* L12 AuCu3 (Pm-3m): r2SCAN+rVV10+SOC density of states within about 0.4 eV of the Fermi level 0.286 states/eV per atom
* tetragonal SrCa<sub>6</sub>Mg<sub>2</sub> (P4/mmm), calcium-site lanthanum (site 2 of 3), 1/24 substitution: optPBE-vdW density of states within about 0.4 eV of the Fermi level 1.211 states/eV per atom
* D019 Ti<sub>3</sub>Sn (P6<sub>3</sub>/mmc), tin-site manganese, 25% Mn substitution: hybrid DFT (HSE06) (remark: doubtful: the cells may be in different spin or electronic states, so their differences needn't come from the stated change) density of states within about 0.4 eV of the Fermi level 0.440 states/eV per atom
* rhombohedral Mg<sub>4</sub>Ag<sub>3</sub>Sn (R-3m), neutral antisite magnesium on the tin sublattice, 32-atom host supercell: r2SCAN+D3(BJ) density of states within about 0.4 eV of the Fermi level 0.267 states/eV per atom
* B20 nickel monosilicide, silicon-site tin, 6.25% Sn substitution: DFT (r2SCAN) density of states within about 0.4 eV of the Fermi level 0.341 states/eV per atom
* monoclinic bismuth phosphide (BiP) (P2/m): DFT (PBEsol) density of states within about 0.4 eV of the Fermi level 0.273 states/eV per atom
* tetragonal NiGa<sub>5</sub> (I4/mcm), nickel-site manganese, 1/4 substitution: HISS (remark: doubtful) density of states within about 0.4 eV of the Fermi level 0.228 states/eV per atom
* monoclinic Ca<sub>2</sub>HfZrSb<sub>4</sub> (P2/m), neutral antisite antimony on the hafnium sublattice, 32-atom host supercell: DFT (r2SCAN) density of states within about 0.4 eV of the Fermi level 0.208 states/eV per atom
* monoclinic CaMgRh<sub>2</sub>Ge<sub>2</sub> (C2/m), neutral vacancy on the calcium sublattice, 24-atom host supercell: DFT (PBEsol) density of states within about 0.4 eV of the Fermi level 0.467 states/eV per atom
* cubic UNi<sub>4</sub>Zn (F-43m): PBEsol+SOC density of states within about 0.4 eV of the Fermi level 1.274 states/eV per atom
* orthorhombic Ir<sub>5</sub>Al<sub>6</sub> (Immm): SOGGA density of states within about 0.4 eV of the Fermi level 0.259 states/eV per atom
* trigonal Hf<sub>3</sub>Zr<sub>2</sub>S<sub>8</sub>Te<sub>2</sub> (P-3m1), sulfur-site chlorine (site 1 of 4), 1/32 substitution: BEEF-vdW density of states within about 0.4 eV of the Fermi level 0.261 states/eV per atom
* Sr2Rh3Zn (R-3m): SCAN density of states within about 0.4 eV of the Fermi level 0.858 states/eV per atom
* tetragonal RhPt<sub>2</sub>CuNi<sub>4</sub> (I4/mmm): DFT (PBEsol) density of states within about 0.4 eV of the Fermi level 1.620 states/eV per atom, spin polarisation near the Fermi level -10.64 %, highest zone-centre vibration of the computed cell 283.6 cm⁻¹, largest spin moment on one atom 0.227 μB, energy of mixing from RhPt2Cu5 and RhPt2Ni5 in the I4/mmm structure -7.127 meV/atom
* tetragonal La<sub>2</sub>Rh<sub>2</sub>Pd<sub>4</sub>B (P4/mmm): hybrid DFT (HSE06) density of states within about 0.4 eV of the Fermi level 0.146 states/eV per atom
* tetragonal MgSc<sub>2</sub>Zn (P4mm): OFR2 density of states within about 0.4 eV of the Fermi level 0.951 states/eV per atom
* TaIr (Pmma): DFT (r2SCAN) density of states within about 0.4 eV of the Fermi level 0.733 states/eV per atom
* tetragonal HfZr<sub>4</sub>Ag (P4/mmm), neutral vacancy on the zirconium sublattice (next to 4 Ag and 8 Zr), 24-atom host supercell: hybrid DFT (HSE06) density of states within about 0.4 eV of the Fermi level 0.919 states/eV per atom
* triclinic MoReSn<sub>2</sub>S<sub>8</sub> (P1): HISS density of states within about 0.4 eV of the Fermi level 0.177 states/eV per atom
* cubic MgPt<sub>6</sub>Pd (Fm-3m), neutral hydrogen interstitial defect, 32-atom host supercell: DFT (r2SCAN) density of states within about 0.4 eV of the Fermi level 0.892 states/eV per atom
* rhombohedral Zr<sub>3</sub>Pd<sub>4</sub> (R-3), palladium-site indium (site 2 of 3), 1/16 substitution: hybrid DFT (HSE06) density of states within about 0.4 eV of the Fermi level 0.538 states/eV per atom
* tetragonal Zr<sub>2</sub>NbPt<sub>9</sub> (P4/mmm), platinum-site zinc (site 2 of 4), 1/18 substitution: r2SCAN+rVV10 (remark: doubtful: the average over energy may be far from the value at the Fermi level itself, and can even change the other way) density of states within about 0.4 eV of the Fermi level 0.747 states/eV per atom
* LaPd2Ga (R-3m), Zn substituting for Ga, 1 in 8: DFT (r2SCAN) density of states within about 0.4 eV of the Fermi level 0.519 states/eV per atom
* tetragonal Ti<sub>2</sub>Pt<sub>9</sub>In (P4/mmm), neutral antisite indium on the platinum sublattice (site 2 of 4), 24-atom host supercell: OFR2 density of states within about 0.4 eV of the Fermi level 0.570 states/eV per atom
* monoclinic In<sub>3</sub>AsSb<sub>2</sub> (Cm), neutral antimony self-interstitial, 24-atom host supercell: HSEsol density of states within about 0.4 eV of the Fermi level 0.320 states/eV per atom
* VWTaC3 (P3m1): DFT (LDA) density of states within about 0.4 eV of the Fermi level 0.496 states/eV per atom
* cubic Ni<sub>7</sub>Si (Fm-3m), silicon-site indium, 1/4 substitution: DFT (r2SCAN) density of states within about 0.4 eV of the Fermi level 0.946 states/eV per atom, net spin moment of the cell 15.16 μB, largest spin moment on one atom 0.852 μB
* tetragonal SrCuGa<sub>6</sub> (P4/mmm), neutral vacancy on the gallium sublattice (next to 5 Ga), 32-atom host supercell: vdW-DF3-opt2 density of states within about 0.4 eV of the Fermi level 0.306 states/eV per atom
* ZrTiSe4 (P2/m), Sb substituting for Ti, 1 in 4: HSE06+D3(BJ) density of states within about 0.4 eV of the Fermi level 0.198 states/eV per atom
* hexagonal SrZn<sub>2</sub> (P6/mmm): hybrid DFT (HSE06) density of states within about 0.4 eV of the Fermi level 0.609 states/eV per atom
* tetragonal HfZr<sub>2</sub>Zn<sub>3</sub> (P4/mmm), neutral oxygen interstitial defect, 24-atom host supercell: r2SCAN-L density of states within about 0.4 eV of the Fermi level 0.469 states/eV per atom
* TaNb12Sb3 (Pmmm), Ti substituting for Nb (site 3 of 5), 8.33% Ti: LAK density of states within about 0.4 eV of the Fermi level 0.771 states/eV per atom